Simulation summary

r²SCAN+U gives FeLa2GeO6 (space group P-1) an effective mass of electrons at an angle of 12° to the crystallographic c axis of 7.8 m0, an electron effective mass at 6° from the normal to the ac plane of 9.7 m0 and an electron effective mass at 17° from the normal to the bc plane of 11 m0.
r2SCAN meta-GGA predicts that Bi5Co5Nb4 (space group I-4) has a shear modulus G of 67.3 GPa, a Young's modulus of elasticity of 173 GPa, a Poisson's ratio ν of 0.29, a density ρ of 10.5 g/cm^3, a bulk modulus of 135 GPa and an AU of 0.06.
r2SCAN meta-GGA predicts that Fe4Rh5Au (space group P4/mmm) has a Fermi-level DOS including spin-orbit effects of 0.48 per eV per atom.
r2SCAN meta-GGA predicts that Ni5As4 (space group C2/m) has a CIELAB lightness of 80, a colour parameter a* of 1, a CIELAB b* (+ yellow, − blue) of 7 and a CIELAB chroma C* of 7.
r2SCAN meta-GGA predicts that Al2AgLi2 (space group R-3m) has a ΔHf of -0.23 eV per atom.
r2SCAN meta-GGA gives Ti6IrN (space group P-1) an ε′(633 nm) of 3.5 and an imaginary part of the relative permittivity at 633 nm of 26.
r²SCAN+rVV10 gives WTa2Te6 (space group C2/m) a nearest-neighbour Ta–Te distance of 2.65 Å and a nearest-neighbour W–Te distance of 2.80 Å.
r2SCAN meta-GGA gives Al7La2 (space group P-3m1) an incompressibility of 73 GPa.
r²SCAN+rVV10 shifted to the HSE06 gap predicts that YLiNaCl5 (space group C2/c) has a refractive index at 589 nm for light polarized along c of 1.67, a refractive index n along [010] at λ = 589 nm of 1.69 and a refractive index at 589 nm normal to the bc plane of 1.70.
r²SCAN+rVV10 shifted to the HSE06 gap predicts that C2H9N4NaO3S (space group P-1) has a refractive index in the long-wavelength limit of 1.66, a high-frequency dielectric constant of 2.76, a 589 nm refractive index of 1.69, a double refraction at long wavelengths of 0.248, a birefringence at 589 nm of 0.273 and an Abbe number Vd of 33.
r2SCAN meta-GGA predicts that GaVNb6 (space group Pm-3) has a nearest-neighbour Nb–Nb distance of 2.53 Å, a nearest-neighbour Nb–V distance of 2.88 Å and a nearest-neighbour Nb–Ga distance of 2.90 Å.
r²SCAN+rVV10 shifted to the HSE06 gap predicts that MgCaSrP2 (space group Cmc2_1) has a computed absorption onset relative to the band gap of 0.51 eV, an energy at which direct absorption first reaches 10 per micrometre of 2.94 eV, an optical absorption coefficient for vertical transitions at a wavelength of 589 nm of 0.59 per μm and an ideal PCE at 0.5 μm absorber thickness (direct transitions only) of 14.0 %.
r²SCAN+rVV10 gives Sr6Si2NF (space group Fm-3m) an average QTAIM atomic volume of Sr of 20.6 Å³, an average QTAIM atomic volume of Si of 53.2 Å³, an average QTAIM atomic volume of N of 17.8 Å³ and an average QTAIM atomic volume of F of 14.0 Å³.
r²SCAN+rVV10 gives SnBa3Br2 (space group Immm) a Br 4p orbital occupancy per atom of 5.8 and an EF-referenced center of mass of the occupied Br 4p partial DOS of -5.53 eV.
HSE06 hybrid DFT predicts that Rb3Pa2H2O5 (space group I4/mmm) has a computed Eg of 0.00 eV.
r²SCAN+U predicts that FeCoCaF6 (space group P4_2nm) has a mh* (∥ c) of 35 m0.